Computed values

* Ga3AlN4 [Cm], Fe-for-Ga substitution (Fe(Ga)) (site 1 of 3), 1 in 12: PBEsol lattice constant a 11.66 Å, unit-cell edge length b 3.166 Å, c lattice constant 5.480 Å, average bond length at the dopant site (4 nearest neighbors) 1.952 Å, relative variation of the volume per atom 0.104 %
* thortveitite (Sc2Si2O7) [C2/m], Ti-for-Sc substitution (Ti(Sc)), 1 in 10: PBE lattice constant a 6.537 Å, unit-cell edge length b 8.567 Å, c lattice constant 4.726 Å, average bond length at the dopant site (6 nearest neighbors) 2.095 Å, relative variation of the volume per atom -0.469 %
* Mg2ZrTiS6 [R3]: PBE lattice constant a 6.356 Å, c lattice constant 17.47 Å
* Ta2NbWAl12 [Pmmm], Ge-for-Al substitution (Ge(Al)) (site 1 of 6), 1 in 24: PBEsol lattice constant a 3.855 Å, unit-cell edge length b 7.570 Å, c lattice constant 8.464 Å, average bond length at the dopant site (12 nearest neighbors) 2.781 Å, relative variation of the volume per atom 0.213 %